DFT results

* reaction ZrCp2Cl2* + Al(C2H5)3* → Al(C2H5)3Cl* + ZrCp2Cl* on Al-terminated D023-ZrAl3(110): rev-vdW-DF2 (remark: this method missed its lab check) activation barrier with respect to the separately adsorbed reactants 0.64 eV
* Mo atom dissolved interstitially in amorphous ZrO2, charge q = +6, E_F − E_VBM = E_g/2, mean of the per-cell minimum-energy sites: HSE06 on r2SCAN geometries (remark: not checked against measurements; a learned potential made the glass; this method may prefer other sites) solution energy with a gas-phase Mo atom as reference -5.54 eV
* wurtzite AlN, ruthenium on the aluminum site (Ru_{Al}), charge -2, spin 3/2, about C3v symmetry, nucleus: Ru with 4 N at 2.16 to 2.21 Å, part of the defect and with the most spin: PBEsol on HSE06 geometries atomic spin population (Voronoi partitioning) 2.031 electrons
* otherwise H-covered Si(001)-2×1 with rebonded SB steps, reaction Si2Cl6(g) → SiCl3* + SiCl3* (dissociative adsorption) at two neighbouring rebonded atoms at a step's foot (bare Si and bare Si), 4.73 nm² cell: r2SCAN+rVV10 minimum length of the two newly formed Si-Si bonds in the product state 2.33 Å, length of the longer of the two new Si–Si bonds in the product 2.35 Å
* α-Al2O3, zinc–hydrogen complex (Zn_{Al}–H_{i}), ground-state configuration in each charge state: DFT-HSE06 (remark: the supercell may bias an open shell's anisotropy; not checked against measurements) lowest principal elastic dipole moment at charge +2 and E_F = E_v (positive sign: defect expands the lattice) 12.1 eV, elastic dipole tensor, middle principal component, q = +2, E_F at VBM, positive if the defect expands the lattice 14.3 eV, maximum principal elastic dipole, charge +2, E_F − E_VBM = 0 (positive for expansion) 26.3 eV
* Si nitride Si-N bond cleavage by H2F3⁻ (Si(NHSiH3)F2-NHSiH3 cluster, aqueous phase), 3 extra explicit H2O, [etchant] = 1 M, associative pathway: LC-ωPBE-D3(BJ)/SMD//B3LYP-D4 (remark: this method missed its lab check) Gibbs free energy change for forming the third intermediate (adduct) from the isolated reactants at 25 °C -22.4 kJ/mol, ΔG(INT4) vs. separated reactants (adduct, 25 °C) -80.0 kJ/mol, G_rel of the product complex (25 °C, reference: infinitely separated reactants) -97.1 kJ/mol
* SiHCl3 adsorbate on Si-terminated Mo3Si(110) bearing 17.7 Mo atoms nm⁻², 1.35 nm² surface supercell: r2SCAN+rVV10//rev-vdW-DF2 (remark: the same calculation in rev-vdW-DF2 missed its lab check on clean surfaces; an adsorbed state may be short-lived; it may split as it lands) chemisorption or physisorption energy (negative if bound) -1.39 eV, change in adsorption energy relative to the clean surface (positive = weaker binding) -0.87 eV
* a free-standing (100) film of 6 cation layers cut from polar orthorhombic (Pca21) HfO2, polar axis c, with 2 × (O replaced by NH) on each face per 25 Å² cell: HSE06 on r2SCAN+rVV10 geometries (remark: not checked against measurements; the bare film is only metastable; sensitive to the arrangement of H) ionisation potential shift relative to the clean slab (measured from the bulk valence band maximum, averaged over the two faces) -2.23 eV
* decomposition of adsorbed TiBr4 to adsorbed TiBr3 and adsorbed Br on silicon-terminated C54 TiSi2(111) with 17.6 preadsorbed hydrogen atoms per square nanometer, 1.36 nm² surface supercell: harmonic transition-state theory on optB88-vdW//rev-vdW-DF2 (remark: the same calculation in rev-vdW-DF2 missed its lab check on clean surfaces' barriers; the layer has a lower arrangement that the search missed; the surface itself rearranges; the search may have missed a lower arrangement of the layer; may include a further rebuilding of the surface; may be too fast, as any rise to the separated fragments isn't counted) log10 of the reactive sticking coefficient at 300 °C, neglecting site blocking by the layer -6.6
* HfS2(P-3m1):Cl_S 1.04%, 3.1×10²⁰ cm⁻³, layered bulk crystal, periodic neutral dopants, pristine r2SCAN+rVV10 cell, no SOC: LAK on r2SCAN+rVV10 geometries (remark: the same calculation in HSE06 missed its lab check) c-axis electron conductivity mass of the pristine host under equivalent rigid-band n-type doping 2.93 m_0, in-plane (⊥ c) electron optical mass for the rigid-band host at equal carrier concentration 0.507 m_0
* Sn-substituted Pca2₁ ZrO2, 6.25% of cation sites, (001)-oriented film at 0% epitaxial strain, biaxial, one Zr30Sn2O64 special quasirandom structure, uniform switching in which polar layers become spacers and vice versa: DFT-r2SCAN (remark: the same calculation in r2SCAN+rVV10 missed its lab check; real films switch at far lower fields) forward-switching intrinsic E_c, from the steepest gradient of the energy–polarization path 9.4 MV/cm, intrinsic E_c from the steepest slope of the path (backward) 9.4 MV/cm
* CH2CHCH(CH2)O(ads) → CH2CHCHCH2(ads) + O(ads) on the Rh(100) surface: harmonic transition-state theory on r2SCAN+rVV10//rev-vdW-DF2 (remark: the same calculation in rev-vdW-DF2 missed its lab check on barriers) log10(k_f/s⁻¹) at 200 °C 6.1, log10(k_f/s⁻¹) at 300 °C 7.4, log10(k_f/s⁻¹) at 400 °C 8.4, log10 of the reverse reaction rate per site in s⁻¹ at unit coverages and 300 °C -1.8
* the first transition state in the aqueous cleavage of the Si-O bond of Si(OSiH3)(CH3)2-OSiH3 (a cluster model of a low-k organosilicate) by HF with HCl, 3 further explicit waters, etchant at 1 mol/L, its parts already together, associative path; at this point: Si-F forms and 3 H transfers: ωB97M-V/SMD//B3LYP-D4 Wiberg bond order (WBO) of the silicon–oxygen bond to the leaving group 0.46, IAO-derived charge of the silicon center 1.68 e, IAO atomic charge on the departing O atom -0.93 e, Wiberg bond index of the forming Si–F bond 0.29
* V_S+H near the h-BN/1L-MoS2 interface, at a depth of 1.5 Å in single-layer MoS2 from interface 1: HISS (remark: one site in one model; shallow levels aren't counted; includes a wider rearrangement of the stack) most stable charge state for E_F at the valence band maximum of monolayer MoS2 1 e, most stable charge state for E_F at the CBM of single-layer MoS2 -1 e
* amorphous Ga-Zn oxide (Ga:Zn = 2:1), O atom (bonded to 1 Ga and 2 Zn; to 2 Ga and 2 Zn without the defect; 3.68 Å from the defect) at interstitial H (charge +1; as a hydroxyl; nearest metals Zn at 2.3 Å, Ga at 2.4 Å, Ga at 2.9 Å, Zn at 3.0 Å and Ga at 3.1 Å): HSE06 on r2SCAN geometries (remark: such values missed their lab check; a learned potential made the glass; includes a lasting rearrangement of the glass) C_Q (e²qQ/h) of ¹⁷O -3.81 MHz
* an adlayer of CH3 on Al-terminated Ni2Al3(10-11), 1.21 nm² cell: RPBE//rev-vdW-DF2 (remark: not checked against measurements) adsorption energy per adsorbate averaged over the adlayer, 10.8 per square nanometre, negative if bound -1.31 eV
* amorphous ternary oxide containing indium and zinc in a mole ratio of 1 to 2, Zn atom (bonded to 4 O; 2.54 Å from the defect) at interstitial H (charge -1; as a hydroxyl; nearest metals Zn at 2.2 Å, Zn at 2.4 Å, Zn at 2.5 Å, Zn at 2.5 Å and Zn at 2.6 Å): DFT-r2SCAN (remark: not checked against measurements; a learned potential made the glass; it may ionize in a larger cell; metals trap two of the electrons, and in HSE06 such forms are almost never as stable as charge +1; includes a lasting rearrangement of the glass; without the cell's charged background, about 0.2 eV higher per unit of positive charge; with the core hole its sign may differ) initial-state Zn 1s binding energy relative to the average for zinc in the defect-free film -0.07 eV, initial-state Zn 1s core-level shift (CLS) from the same atom's binding energy in the pristine structure 0.25 eV
* zinc blende SiGe (F-43m, #216), palladium on the silicon site (Pd_{Si}), an ordered alloy, charge +1, spin 1/2, about C3v symmetry, nucleus: Ge with 3 Si at 2.39 to 2.42 Å and 1 Pd at 2.45 Å, 4.06 Å from the atom with the most spin, mean of 3 alike: DD-PBE0 on HSE06 geometries (remark: sensitive to the k-mesh; rough, as it's sensitive to the k-mesh; the isotropic part lacks core polarization) isotropic component of the germanium-73 hyperfine tensor -4.30 MHz, anisotropic ⁷³Ge hyperfine coupling constant b (A∥ = a + 2b) -1.60 MHz
* Ga3AlP4 (P-43m), Cr on Ga's site, an ordered alloy: DFT-r2SCAN number of unpaired electrons in the +1 charge state 2, number of unpaired electrons in the 0 charge state 3, number of unpaired electrons in the -1 charge state 4, number of unpaired electrons in the -2 charge state 5, Cr local moment for q = +1 (PAW sphere) 2.29 μB, Cr local moment for q = 0 (PAW sphere) 2.73 μB
* breaking of the Al-P bond in a cluster model of AlP, Al(OH)2(H2O)-PH2, on reaction with H3PO4 in the aqueous phase, 3 extra explicit H2O, [etchant] = 1 M, incoming ligand coordinates to the metal first: r2SCAN-D4/SMD//B3LYP-D4 (remark: this method missed its lab check; includes the metal's uptake of water; the metal may hold too few waters) Gibbs energy change ΔG for forming the prereaction complex from the separated reactants at 25 °C -29.4 kJ/mol, Gibbs energy change at 25 °C from the separated reactants to the first intermediate (bond uncleaved, metal bearing a new group other than water) -9.0 kJ/mol, relative Gibbs energy ΔG of INT2 (bond uncleaved, incoming non-water group bound to the metal, 25 °C, separated reactants as zero) -47.8 kJ/mol, relative Gibbs energy of the third transition state (hydrogen transfer, 25 °C, separated reactants = 0) -28.2 kJ/mol, IM3 free energy (ΔG) measured from the separate reactants at 25 °C with a new group other than water attached to the metal before bond cleavage -102.1 kJ/mol, G_rel of the product complex (25 °C, reference: infinitely separated reactants) -122.1 kJ/mol
* a-In–Ga–Zn–O with cation ratio In:Ga:Zn = 10:1:1, In atom (with a share of the trapped electrons; neighbours O at 2.14, 2.17, 2.19 and 2.32 Å; nearest metal Ga at 2.75 Å; 1.62 Å from the defect) at an O vacancy (charge 0; the missing O was bonded to 2 In and 1 Ga; nearest metals Ga at 1.5 Å, In at 1.6 Å, In at 2.3 Å, In at 3.2 Å and In at 3.5 Å): DFT-r2SCAN (remark: such values missed their lab check, which had only other elements; a learned potential made the glass) ¹¹⁵In nuclear quadrupole coupling constant (C_Q) -315 MHz, quadrupolar asymmetry parameter η_Q 0.63
* hexagonal La2O3, aluminum–germanium complex (Al_{La}–Ge_{La}), charge -3, at a 4-fold site of O, C1 symmetry, atom: the defect's Al, with 4 O as neighbours: DFT-r2SCAN Einstein frequency along the stiffest axis (all other atoms fixed) 552 cm⁻¹, middle principal Einstein frequency of the atom with the rest of the lattice held fixed 495 cm⁻¹, Einstein wavenumber along the softest principal axis (all other atoms fixed) 449 cm⁻¹
* bare Al(111), C atom (in C5H7O2; bonded to H and 2 C) of the adsorbed product of the step Cu(acac)2 → Cu(acac)* + acac*, coverage 0.91 per nm²: RPBE ΔSCF on r2SCAN+rVV10 geometries (remark: not checked against measurements; the product may have lower forms) XPS chemical shift of C 1s vs. C bonded to 4 H in CH4(g) (adsorbate-free surface work function added) -2.62 eV
* the reaction H2O* → OH* + H* on Mo(321) precovered with 1.8 acac per nm², 1.67 nm² cell, acac: acetylacetonate: r2SCAN+rVV10//rev-vdW-DF2 (remark: not checked against measurements; the layer has a lower arrangement that the search missed) Δ_rE for separately adsorbed species -2.14 eV
* an O dangling bond (backed by three Hf) with added H near the interface of amorphous HfO2 on monolayer WS2, 1.5 Å into the amorphous HfO2 from interface 2: HSE06+D3(BJ) (remark: one site in one model; shallow levels aren't counted; a lower structure may be missing) charge state stable throughout the bandgap of single-layer WS2 0.00 e
* dissociation of adsorbed CH3OH into adsorbed CH2OH and H on CH2CHCHCH2-precovered Ru(0001) (2.0 CH2CHCHCH2 per nm²), 1.02 nm² surface supercell: rev-vdW-DF2 (remark: not checked against measurements) Δ_rE for separately adsorbed species -0.21 eV
* amorphous ternary oxide containing indium and gallium in a mole ratio of 1 to 5, O atom (bonded to 3 Ga at 1.86 to 1.91 Å) (the higher in coupling of 2 such), no defects, quench #8: LAK on r2SCAN geometries (remark: such values missed their lab check; a learned potential made the glass) C_Q (e²qQ/h) of ¹⁷O 6.02 MHz
* the reaction Ni(CH2CHCH2)(Cp)* → Ni(cyclo[CCHCHCHCH])(CH2CHCH2)* + H* on Al/Ni-terminated NiAl(110) precovered with 22.4 Ni per nm², 0.94 nm² cell: rev-vdW-DF2 (remark: this method missed its lab check on clean surfaces' barriers; the barrier may be too high, as the path starts above the reactants' lowest state; only an estimate, as no saddle converged; it binds differently on the clean surface) transition-state destabilisation relative to the clean surface, both energies referenced to the gas (positive = less stable) -2.34 eV
* interstitial H near the interface of SiO2 on relaxed Si0.25Ge0.75(001), depth 8.6 Å in Si0.25Ge0.75 from interface 1, 1 Ge + 1 Si neighbours for q = +1, 1 Si for q = -1: DFT-HSE06 (remark: one site in one model; this method missed its lab check) isotropic part of the 73Ge hyperfine tensor at the atom with the largest spin, charge state 0 -100.4 MHz
* N-for-O substitution with extra H near the interface of a-SiO2 capping a-InGaZnO4 (model 2), d_int = 6.4 Å (in a-InGaZnO4, from interface #1): DFT-r2SCAN (remark: one site in one model; a nearby site is lower; a lower state of another sort isn't counted; includes a wider rearrangement of the stack; not checked against measurements) energy released on binding a free H atom, with the defect in charge state +1 both before and after 3.86 eV
* hafnium replacing one tantalum atom 3.3 Å below the nitrogen-terminated (10-11) face of ε-phase TaN: r2SCAN+rVV10 on rescaled rev-vdW-DF2 geometries (remark: the same calculation in rev-vdW-DF2 missed its lab check on pure metals) substitutional energy of Hf at the Ta site (μ_Hf and μ_Ta from the pure solids) -0.70 eV
* β-Si3N4 (P63/m, #176), iridium interstitial defect (Ir_{i}), charge 0, spin 1/2, about C1 symmetry, nucleus: Si with 4 N at 1.72 to 1.77 Å, 2.69 Å from the atom with the most spin: DFT-HSE06 atomic spin population (Voronoi partitioning) -0.004 electrons, N_p↑ − N_p↓ in the atom's PAW sphere -0.002 electrons